Relaxed structures from a DFT study of CHC adsorbed on Rh(211) precovered with 19.7 O per nm²

They can include metastable forms and reference structures, such as a clean host or a free molecule. Learned potentials proposed many of the starting structures, and made any amorphous part.

A slab (C2HO21Rh72), relaxed in rev-vdW-DF2 with the first 36 atoms held:
96
Lattice="10.4379 0 0 -2.0876 10.227 0 0 0 25" pbc="T T F"
Rh 9.394 0.852 6
Rh 7.307 2.557 6
Rh 5.219 4.261 6
Rh 3.131 5.966 6
Rh 1.044 7.67 6
Rh -1.044 9.375 6
Rh 3.479 0 6.778
Rh 1.392 1.704 6.778
Rh -0.696 3.409 6.778
Rh 7.654 5.114 6.778
Rh 5.567 6.818 6.778
Rh 3.479 8.523 6.778
Rh 5.915 0.852 7.556
Rh 3.827 2.557 7.556
Rh 1.74 4.261 7.556
Rh -0.348 5.966 7.556
Rh 8.002 7.67 7.556
Rh 5.915 9.375 7.556
Rh 0 0 8.334
Rh 8.35 1.704 8.334
Rh 6.263 3.409 8.334
Rh 4.175 5.114 8.334
Rh 2.088 6.818 8.334
Rh 0 8.523 8.334
Rh 2.436 0.852 9.112
Rh 0.348 2.557 9.112
Rh 8.698 4.261 9.112
Rh 6.611 5.966 9.112
Rh 4.523 7.67 9.112
Rh 2.436 9.375 9.112
Rh 6.959 0 9.89
Rh 4.871 1.704 9.89
Rh 2.783 3.409 9.89
Rh 0.696 5.114 9.89
Rh -1.392 6.818 9.89
Rh 6.959 8.523 9.89
Rh 9.41 0.852 10.614
Rh 5.216 4.276 10.614
Rh 3.134 5.973 10.639
Rh 1.046 7.673 10.627
Rh -1.038 9.379 10.639
Rh 7.315 2.567 10.674
Rh 3.474 0.025 11.437
Rh 1.391 1.726 11.424
Rh 5.589 6.821 11.424
Rh 3.505 8.523 11.437
Rh -0.69 3.413 11.454
Rh 7.657 5.12 11.453
Rh 5.938 0.881 12.159
Rh 3.863 2.6 12.154
Rh 1.761 4.285 12.175
Rh -0.327 5.991 12.172
Rh 8.021 7.697 12.176
Rh 5.95 9.419 12.154
Rh 2.08 6.816 12.94
Rh 0 8.515 12.94
Rh 10.425 0.024 12.957
Rh 8.349 1.728 13.015
Rh 6.287 3.413 13.014
Rh 4.201 5.105 12.957
Rh 2.345 9.264 13.979
O 5.639 0.514 14.09
Rh 2.425 0.747 14.057
O 3.75 2.244 14.094
O -0.515 5.761 14.119
Rh 4.422 7.638 14.058
O 5.624 9.237 14.094
O 1.619 3.986 14.166
O 7.757 7.498 14.168
Rh 0.302 2.422 14.287
Rh 8.579 4.115 14.26
Rh 6.488 5.895 14.287
O 3.244 6.127 14.392
O 1.151 7.801 14.435
O -0.908 9.518 14.392
O 9.497 0.925 14.474
C 7.366 2.63 14.518
O 5.271 4.378 14.474
O 1.742 1.857 15.568
O -0.441 3.681 15.632
Rh 0.78 5.215 15.648
O 7.87 5.418 15.632
Rh -1.309 6.92 15.648
O 5.647 7.193 15.568
C 6.867 2.019 15.695
Rh 2.985 3.393 15.66
Rh 6.902 8.719 15.66
Rh 4.845 1.573 15.756
Rh 4.748 10.176 15.756
H 7.185 2.409 16.675
O 2.166 4.654 16.793
O 8.303 8.168 16.79
O -0.001 6.391 16.904
O 4.142 2.763 17.034
O 6.055 9.728 17.035
O 5.58 0.442 17.118

A slab (C2HO21Rh72), relaxed in rev-vdW-DF2 with the first 36 atoms held:
96
Lattice="10.4379 0 0 -2.0876 10.227 0 0 0 25" pbc="T T F"
Rh 9.394 0.852 6
Rh 7.307 2.557 6
Rh 5.219 4.261 6
Rh 3.131 5.966 6
Rh 1.044 7.67 6
Rh -1.044 9.375 6
Rh 3.479 0 6.778
Rh 1.392 1.704 6.778
Rh -0.696 3.409 6.778
Rh 7.654 5.114 6.778
Rh 5.567 6.818 6.778
Rh 3.479 8.523 6.778
Rh 5.915 0.852 7.556
Rh 3.827 2.557 7.556
Rh 1.74 4.261 7.556
Rh -0.348 5.966 7.556
Rh 8.002 7.67 7.556
Rh 5.915 9.375 7.556
Rh 0 0 8.334
Rh 8.35 1.704 8.334
Rh 6.263 3.409 8.334
Rh 4.175 5.114 8.334
Rh 2.088 6.818 8.334
Rh 0 8.523 8.334
Rh 2.436 0.852 9.112
Rh 0.348 2.557 9.112
Rh 8.698 4.261 9.112
Rh 6.611 5.966 9.112
Rh 4.523 7.67 9.112
Rh 2.436 9.375 9.112
Rh 6.959 0 9.89
Rh 4.871 1.704 9.89
Rh 2.783 3.409 9.89
Rh 0.696 5.114 9.89
Rh -1.392 6.818 9.89
Rh 6.959 8.523 9.89
Rh 7.323 2.543 10.617
Rh 3.121 5.979 10.6
Rh 1.045 7.68 10.63
Rh -1.054 9.39 10.648
Rh 9.392 0.853 10.652
Rh 5.231 4.265 10.667
Rh 3.489 0.018 11.409
Rh -0.693 3.432 11.418
Rh 5.584 6.815 11.42
Rh 3.491 8.539 11.434
Rh 1.398 1.717 11.476
Rh 7.668 5.114 11.454
Rh 1.777 4.292 12.149
Rh 5.94 0.906 12.196
Rh 3.84 2.578 12.174
Rh -0.311 6.01 12.166
Rh 8.021 7.697 12.203
Rh 5.938 9.399 12.194
Rh 8.361 1.733 12.913
Rh 2.108 6.811 12.903
Rh 6.248 3.423 12.992
Rh 4.193 5.106 12.996
Rh -0.015 8.532 12.964
Rh 8.343 10.224 12.972
Rh 4.412 7.67 13.988
Rh 2.447 9.319 14.004
O 5.753 0.618 14.109
O 3.611 2.171 14.102
Rh 0.38 2.478 14.065
O 1.724 3.951 14.102
O 5.584 9.234 14.104
Rh 2.333 0.715 14.173
Rh 8.714 4.221 14.199
O -0.43 5.77 14.152
Rh 6.495 5.862 14.17
O 7.759 7.546 14.182
O 3.216 6.153 14.419
O 1.207 7.826 14.359
O 9.497 1.086 14.492
O 7.519 2.697 14.495
C 5.308 4.36 14.481
O -0.986 9.467 14.456
O 3.709 0.027 15.497
O -0.327 3.633 15.539
O 5.606 7.162 15.505
Rh 0.942 5.164 15.623
O 7.903 5.418 15.569
Rh -1.328 6.946 15.618
Rh 2.854 3.296 15.74
C 4.858 3.775 15.682
Rh 6.842 8.681 15.67
Rh 4.946 1.693 15.82
Rh 7.911 1.304 15.951
H 5.139 4.228 16.644
O 0.068 6.396 16.751
O 8.197 8.055 16.826
O 6.514 10.094 16.84
O 6.443 1.792 16.919
O 2.143 4.543 16.955
O 3.635 2.212 17.11

A slab (C2HO21Rh72), relaxed in rev-vdW-DF2 with the first 36 atoms held:
96
Lattice="10.4379 0 0 -2.0876 10.227 0 0 0 25" pbc="T T F"
Rh 9.394 0.852 6
Rh 7.307 2.557 6
Rh 5.219 4.261 6
Rh 3.131 5.966 6
Rh 1.044 7.67 6
Rh -1.044 9.375 6
Rh 3.479 0 6.778
Rh 1.392 1.704 6.778
Rh -0.696 3.409 6.778
Rh 7.654 5.114 6.778
Rh 5.567 6.818 6.778
Rh 3.479 8.523 6.778
Rh 5.915 0.852 7.556
Rh 3.827 2.557 7.556
Rh 1.74 4.261 7.556
Rh -0.348 5.966 7.556
Rh 8.002 7.67 7.556
Rh 5.915 9.375 7.556
Rh 0 0 8.334
Rh 8.35 1.704 8.334
Rh 6.263 3.409 8.334
Rh 4.175 5.114 8.334
Rh 2.088 6.818 8.334
Rh 0 8.523 8.334
Rh 2.436 0.852 9.112
Rh 0.348 2.557 9.112
Rh 8.698 4.261 9.112
Rh 6.611 5.966 9.112
Rh 4.523 7.67 9.112
Rh 2.436 9.375 9.112
Rh 6.959 0 9.89
Rh 4.871 1.704 9.89
Rh 2.783 3.409 9.89
Rh 0.696 5.114 9.89
Rh -1.392 6.818 9.89
Rh 6.959 8.523 9.89
Rh 9.414 0.85 10.608
Rh 5.212 4.28 10.619
Rh 3.134 5.979 10.643
Rh 1.045 7.673 10.638
Rh -1.038 9.378 10.634
Rh 7.31 2.563 10.669
Rh 3.499 0.008 11.428
Rh -0.699 3.42 11.435
Rh 7.657 5.122 11.442
Rh 5.573 6.823 11.439
Rh 3.487 8.534 11.444
Rh 1.4 1.714 11.451
Rh 3.859 2.596 12.139
Rh 5.936 9.395 12.14
Rh 5.935 0.872 12.199
Rh 1.774 4.284 12.157
Rh -0.324 5.997 12.19
Rh 8.015 7.697 12.17
Rh 10.423 0.007 12.921
Rh -0.006 8.535 12.949
Rh 8.317 1.718 13.003
Rh 6.302 3.417 12.998
Rh 4.195 5.123 12.978
Rh 2.091 6.819 12.955
O 3.659 2.278 14.044
O 5.631 9.122 14.04
Rh 2.343 0.811 14.125
Rh 0.317 2.42 14.068
O 1.64 3.902 14.107
O 5.662 0.582 14.178
Rh 8.655 4.156 14.151
O -0.411 5.757 14.174
Rh 6.54 5.892 14.237
Rh 4.394 7.549 14.228
O 7.805 7.496 14.158
Rh 2.294 9.258 14.223
O 9.513 0.937 14.424
O 5.318 4.393 14.437
O 3.168 6.042 14.445
O 1.087 7.758 14.421
O -0.963 9.526 14.402
C 7.423 2.707 14.536
O -0.401 3.577 15.532
O 3.501 0.191 15.556
Rh 2.829 3.187 15.649
O 7.936 5.398 15.582
Rh -1.283 6.921 15.64
O 5.784 7.135 15.61
O 3.583 8.703 15.6
Rh 6.958 8.742 15.601
Rh 0.868 5.074 15.669
Rh 6.925 0.132 15.763
Rh 4.996 1.684 15.799
C 6.991 2.205 15.774
H 7.386 2.67 16.692
O 0.036 6.288 16.841
O 8.332 8.161 16.786
O 2.077 4.348 16.922
O 6.19 9.923 16.931
O 4.165 2.768 17.011

A slab (C2HO21Rh72), relaxed in rev-vdW-DF2 with the first 36 atoms held:
96
Lattice="10.4379 0 0 -2.0876 10.227 0 0 0 25" pbc="T T F"
Rh 9.394 0.852 6
Rh 7.307 2.557 6
Rh 5.219 4.261 6
Rh 3.131 5.966 6
Rh 1.044 7.67 6
Rh -1.044 9.375 6
Rh 3.479 0 6.778
Rh 1.392 1.704 6.778
Rh -0.696 3.409 6.778
Rh 7.654 5.114 6.778
Rh 5.567 6.818 6.778
Rh 3.479 8.523 6.778
Rh 5.915 0.852 7.556
Rh 3.827 2.557 7.556
Rh 1.74 4.261 7.556
Rh -0.348 5.966 7.556
Rh 8.002 7.67 7.556
Rh 5.915 9.375 7.556
Rh 0 0 8.334
Rh 8.35 1.704 8.334
Rh 6.263 3.409 8.334
Rh 4.175 5.114 8.334
Rh 2.088 6.818 8.334
Rh 0 8.523 8.334
Rh 2.436 0.852 9.112
Rh 0.348 2.557 9.112
Rh 8.698 4.261 9.112
Rh 6.611 5.966 9.112
Rh 4.523 7.67 9.112
Rh 2.436 9.375 9.112
Rh 6.959 0 9.89
Rh 4.871 1.704 9.89
Rh 2.783 3.409 9.89
Rh 0.696 5.114 9.89
Rh -1.392 6.818 9.89
Rh 6.959 8.523 9.89
Rh 9.401 0.867 10.636
Rh 7.317 2.56 10.641
Rh 3.118 5.987 10.603
Rh 1.044 7.678 10.632
Rh -1.045 9.378 10.634
Rh 5.22 4.272 10.669
Rh 3.478 0.02 11.434
Rh 1.394 1.722 11.425
Rh -0.688 3.416 11.448
Rh 5.576 6.823 11.434
Rh 3.503 8.526 11.429
Rh 7.658 5.116 11.451
Rh 5.946 9.411 12.141
Rh 5.944 0.891 12.159
Rh 3.858 2.575 12.176
Rh 1.768 4.281 12.153
Rh -0.32 5.984 12.168
Rh 8.034 7.696 12.186
Rh 2.096 6.819 12.939
Rh 0.01 8.515 12.934
Rh 0.003 0.006 12.953
Rh 8.352 1.71 12.987
Rh 6.248 3.438 13.022
Rh 4.172 5.124 12.985
Rh 2.376 9.295 13.999
O 5.689 0.571 14.116
Rh 2.393 0.71 14.125
O 3.673 2.204 14.129
O 1.654 3.874 14.082
Rh 6.547 5.91 14.144
O 5.619 9.144 14.068
Rh 0.295 2.383 14.244
Rh 8.67 4.16 14.2
O -0.42 5.705 14.154
Rh 4.373 7.58 14.179
O 7.843 7.575 14.18
O 7.419 2.686 14.432
O 1.168 7.828 14.412
O -0.93 9.465 14.399
O 9.462 0.897 14.451
C 5.277 4.469 14.508
O 3.142 6.077 14.462
O 7.9 5.423 15.549
O 1.561 1.731 15.574
O -0.417 3.659 15.593
Rh 0.958 5.08 15.611
Rh -1.273 6.91 15.607
O 5.72 7.091 15.551
C 4.811 4.048 15.726
Rh 6.883 8.69 15.659
Rh 4.533 9.848 15.697
Rh 4.538 1.198 15.755
Rh 3.022 3.303 15.847
H 5.458 3.975 16.613
O 0.099 6.342 16.748
O 8.307 8.146 16.752
O 2.112 4.473 16.998
O 5.838 9.519 17.007
O 5.495 0.258 17.068
O 3.775 2.165 17.188

A slab (O21Rh72), relaxed in rev-vdW-DF2 with the first 36 atoms held:
93
Lattice="10.4379 0 0 -2.0876 10.227 0 0 0 25" pbc="T T F"
Rh 9.394 0.852 6
Rh 7.307 2.557 6
Rh 5.219 4.261 6
Rh 3.131 5.966 6
Rh 1.044 7.67 6
Rh -1.044 9.375 6
Rh 3.479 0 6.778
Rh 1.392 1.704 6.778
Rh -0.696 3.409 6.778
Rh 7.654 5.114 6.778
Rh 5.567 6.818 6.778
Rh 3.479 8.523 6.778
Rh 5.915 0.852 7.556
Rh 3.827 2.557 7.556
Rh 1.74 4.261 7.556
Rh -0.348 5.966 7.556
Rh 8.002 7.67 7.556
Rh 5.915 9.375 7.556
Rh 0 0 8.334
Rh 8.35 1.704 8.334
Rh 6.263 3.409 8.334
Rh 4.175 5.114 8.334
Rh 2.088 6.818 8.334
Rh 0 8.523 8.334
Rh 2.436 0.852 9.112
Rh 0.348 2.557 9.112
Rh 8.698 4.261 9.112
Rh 6.611 5.966 9.112
Rh 4.523 7.67 9.112
Rh 2.436 9.375 9.112
Rh 6.959 0 9.89
Rh 4.871 1.704 9.89
Rh 2.783 3.409 9.89
Rh 0.696 5.114 9.89
Rh -1.392 6.818 9.89
Rh 6.959 8.523 9.89
Rh 9.405 0.859 10.629
Rh 7.303 2.552 10.642
Rh 5.223 4.273 10.629
Rh 3.135 5.976 10.64
Rh 1.041 7.666 10.647
Rh -1.034 9.38 10.64
Rh 3.48 0.021 11.439
Rh 1.387 1.717 11.438
Rh 5.58 6.816 11.438
Rh 3.5 8.527 11.439
Rh -0.695 3.411 11.45
Rh 7.657 5.115 11.45
Rh 5.96 0.908 12.157
Rh 3.855 2.58 12.156
Rh 1.757 4.286 12.159
Rh -0.325 5.994 12.188
Rh 8.023 7.692 12.16
Rh 5.932 9.407 12.155
Rh 8.337 1.771 12.948
Rh 6.33 3.41 12.948
Rh 4.175 5.082 12.977
Rh 2.095 6.819 12.964
Rh 0 8.53 12.963
Rh 8.32 10.221 12.977
Rh 8.686 4.246 13.904
Rh 2.405 9.338 13.995
O 5.73 0.625 14.114
O 3.626 2.232 14.095
O 1.562 3.933 14.097
O 7.716 7.433 14.099
O 5.636 9.113 14.094
Rh 2.368 0.685 14.171
Rh 0.239 2.398 14.199
O -0.446 5.845 14.217
Rh 6.477 5.829 14.2
Rh 4.372 7.57 14.172
O 9.374 0.958 14.427
O 5.328 4.263 14.426
O 3.183 6.043 14.446
O 1.209 7.872 14.413
O -0.978 9.441 14.446
O -0.572 3.658 15.47
O 7.873 5.285 15.47
O 1.558 1.822 15.578
O 5.649 7.006 15.578
Rh 4.609 1.338 15.685
Rh 2.815 3.333 15.732
Rh 0.789 5.072 15.675
Rh 8.988 6.9 15.676
Rh 6.877 8.541 15.732
Rh 4.566 9.898 15.685
O -0.033 6.351 16.791
O 5.648 0.524 17.025
O 3.927 2.484 17.005
O 1.992 4.462 16.994
O 8.15 7.959 16.991
O 5.824 9.461 17.006
